Simulation summary

crystal; case; theory; remark; result
Si at the Σ3 (111)[1-10] symmetric tilt grain boundary in bcc Mo; one solute atom per 0.69 nm²; RPBE; only its sign in r2SCAN was checked against measurements; Rice-Wang change in the work of separation per solute atom (negative if embrittling) (solute left where the cleavage finds it) 0.20 eV
Cl-doped Σ7 (0001) twist grain boundary in hcp Ru; one solute atom per 1.33 nm²; r2SCAN; only its sign was checked against measurements; "Rice-Wang change in the work of separation per solute atom (negative if embrittling) (solute at its most stable site on either fracture surface) -5.07 eV; change in the work of separation per area (solute at its most stable site on either fracture surface) -0.61 J/m²"
In segregated to the coincidence interface between Mo(001) and TiN(001); one solute atom per 0.79 nm², matched at 8:9 surface cells, rotated by 45°, TiN strained by -0.7% and -0.7%; RPBE; "the same calculation in r2SCAN missed its lab check; an idealized interface, with no sites tried inside the TiN"; Rice-Wang change in the work of separation per solute atom (negative if embrittling) (solute on the Mo fracture surface) -1.40 eV
sigma-5 (310)[001] symmetric tilt grain boundary in fcc Cu with Se impurity; one solute atom per 0.81 nm²; RPBE; only its sign in r2SCAN was checked against measurements; Rice-Wang change in the work of separation per solute atom (negative if embrittling) (solute left where the cleavage finds it) -1.66 eV
S on the Ni sublattice at the Σ5 (310)[001] symmetric tilt GB of NiSi₂ with the fluorite structure; one solute atom per 0.92 nm²; r2SCAN; "not checked against measurements; the fracture surfaces are metastable; the cut leaves faces that lie above the crystal's plain ones"; "Rice-Wang change in the work of separation per solute atom (negative if embrittling) (solute at its most stable site on either fracture surface) -2.61 eV; change in the work of separation per area (solute at its most stable site on either fracture surface) -0.46 J/m²; free-surface segregation energy from a substitutional site in bulk NiSi2 (negative if bound) (solute at its most stable site on either fracture surface) -5.23 eV"
S substituting for Al at the coincidence interface of Al3Sc(111) with N-terminated WC-type TaN(0001); one solute atom per 0.87 nm², matched at 1:4 surface cells, rotated by 0°, TaN strained by -1.6% and -1.6%; r2SCAN; "this method missed its lab check; an idealized interface, with no sites tried inside the TaN; the fracture surfaces are metastable; the conductor would break within itself first"; "Rice-Wang change in the work of separation per solute atom (negative if embrittling) (solute on the TaN fracture surface) 0.15 eV; change in the work of separation per area (solute on the TaN fracture surface) 0.03 J/m²"
Si-site Mn at the Σ11 symmetric tilt grain boundary with (113) boundary plane and [1-10] tilt axis in fluorite CoSi₂; one solute atom per 0.94 nm²; RPBE; "not checked against measurements; the fracture surfaces are metastable"; Rice-Wang change in the work of separation per solute atom (negative if embrittling) (solute at its most stable site on either fracture surface) -0.81 eV
P impurity in the Σ5 (001) twist GB of fcc Ir; one solute atom per 0.74 nm²; RPBE; only its sign in r2SCAN was checked against measurements; Rice-Wang change in the work of separation per solute atom (negative if embrittling) (solute at its most stable site on either fracture surface) -2.58 eV
S substituting for Al at the coincidence interface of RuAl(110) with Ta-terminated WC-type TaN(0001); one solute atom per 1.51 nm², matched at 6:10 surface cells, rotated by 24.7°, TaN strained by 1.6% and -0.5%; PBEsol; "the same calculation in r2SCAN missed its lab check; an idealized interface, with no sites tried inside the TaN; the conductor would break within itself first"; Rice-Wang change in the work of separation per solute atom (negative if embrittling) (solute on the RuAl fracture surface) -0.27 eV
Si substituting for Rh at the Σ3 (111)[1-10] symmetric tilt grain boundary in CsCl-type RhAl; one solute atom per 0.61 nm²; RPBE; "not checked against measurements; the fracture surfaces are metastable"; Rice-Wang change in the work of separation per solute atom (negative if embrittling) (solute at its most stable site on either fracture surface) -1.13 eV
S_Ni at the Σ5 (210)[001] STGB of CsCl-type NiAl; one solute atom per 0.73 nm²; PBEsol; not checked against measurements; Rice-Wang change in the work of separation per solute atom (negative if embrittling) (solute at its most stable site on either fracture surface) -2.90 eV
interfacial Ag in the Ru(0001)/β-Si₃N₄(0001) coincidence-lattice supercell; one solute atom per 1.58 nm², matched at 25:3 surface cells, rotated by 30°, Si3N4 strained by 2.6% and 2.6%; RPBE; "the same calculation in r2SCAN missed its lab check; an idealized interface, with no sites tried inside the Si3N4"; Rice-Wang change in the work of separation per solute atom (negative if embrittling) (solute on the Ru fracture surface) -0.65 eV
Sn at the coincidence interface of Al(111) with Al2-terminated α-Al2O3(0001); one solute atom per 0.83 nm², matched at 3:1 surface cells, rotated by 30°, Al2O3 strained by 2.8% and 2.8%; RPBE; "the same calculation in r2SCAN missed its lab check; an idealized interface, with no sites tried inside the Al2O3; the interface's composition is only metastable; the fracture surfaces are metastable; the host has moments that may be an artifact; the conductor would break within itself first"; Rice-Wang change in the work of separation per solute atom (negative if embrittling) (solute on the Al2O3 fracture surface) -1.18 eV
Ti-doped Σ3 (112)[1-10] symmetric tilt grain boundary of fcc Rh; one solute atom per 0.71 nm²; RPBE; only its sign in r2SCAN was checked against measurements; Rice-Wang change in the work of separation per solute atom (negative if embrittling) (solute at its most stable site on either fracture surface) -0.32 eV
Si-site Cl at the (011) twin boundary in NiSi (MnP structure type); one solute atom per 0.66 nm²; r2SCAN; not checked against measurements; "Rice-Wang change in the work of separation per solute atom (negative if embrittling) (solute at its most stable site on either fracture surface) -3.81 eV; change in the work of separation per area (solute at its most stable site on either fracture surface) -0.92 J/m²; free-surface segregation energy from a substitutional site in bulk NiSi (negative if bound) (solute at its most stable site on either fracture surface) -4.18 eV"
Mn at the Cu(111)/TaN(0001) coincidence interface with N-terminated WC-type TaN; one solute atom per 0.66 nm², matched at 4:3 surface cells, rotated by 30°, TaN strained by -0.6% and -0.6%; r2SCAN; "this method missed its lab check; an idealized interface, with no sites tried inside the TaN; the fracture surfaces are metastable"; "Rice-Wang change in the work of separation per solute atom (negative if embrittling) (solute on the Cu fracture surface) 0.78 eV; change in the work of separation per area (solute on the Cu fracture surface) 0.19 J/m²"
P at the metal/ceramic-type coincidence boundary joining Rh(111) to the Si-terminated (111) face of 3C-SiC; one solute atom per 0.75 nm², matched at 4:3 surface cells, rotated by 30°, SiC strained by 0.7% and 0.7%; r2SCAN; "this method missed its lab check; an idealized interface, with no sites tried inside the SiC; the conductor would break within itself first; includes a transfer of charge that parted faces wouldn't have"; "Rice-Wang change in the work of separation per solute atom (negative if embrittling) (solute on the SiC fracture surface) -1.00 eV; change in the work of separation per area (solute on the SiC fracture surface) -0.21 J/m²"
Ru at the Rh(111)/TiN(111) coincidence interface with Ti-terminated TiN; one solute atom per 1.00 nm², matched at 16:13 surface cells, rotated by 13.9°, TiN strained by -0.4% and -0.4%; PBEsol; "the same calculation in r2SCAN missed its lab check; an idealized interface, with no sites tried inside the TiN; the conductor would break within itself first"; Rice-Wang change in the work of separation per solute atom (negative if embrittling) (solute on the TiN fracture surface) 0.34 eV
Ru_Al at the Σ5 (310)[001] STGB in L1₂ Al₃Sc; one solute atom per 1.06 nm²; RPBE; not checked against measurements; Rice-Wang change in the work of separation per solute atom (negative if embrittling) (solute at its most stable site on either fracture surface) 0.78 eV
Al substituting for Si at the (112)[1-10] symmetric tilt grain boundary in C11b WSi2; one solute atom per 0.82 nm²; RPBE; not checked against measurements; Rice-Wang change in the work of separation per solute atom (negative if embrittling) (solute at its most stable site on either fracture surface) 0.33 eV
Ta at the Cu(111)/TiN(111) coincidence interface with Ti-terminated TiN; one solute atom per 0.66 nm², matched at 4:3 surface cells, rotated by 30°, TiN strained by -2.4% and -2.4%; PBEsol; "the same calculation in r2SCAN missed its lab check; an idealized interface, with no sites tried inside the TiN; the conductor would break within itself first"; Rice-Wang change in the work of separation per solute atom (negative if embrittling) (solute on the TiN fracture surface) 1.71 eV
substitutional Cl on the Ru site at the Σ3 (112)[1-10] symmetric tilt grain boundary of CsCl-type RuAl; one solute atom per 0.87 nm²; RPBE; not checked against measurements; Rice-Wang change in the work of separation per solute atom (negative if embrittling) (solute at its most stable site on either fracture surface) -4.66 eV
Ti at the Σ11 (113)[1-10] symmetric tilt grain boundary of fcc Al; one solute atom per 0.93 nm²; RPBE; "only its sign in r2SCAN was checked against measurements; may depend on the cell's size"; Rice-Wang change in the work of separation per solute atom (negative if embrittling) (solute at its most stable site on either fracture surface) 0.05 eV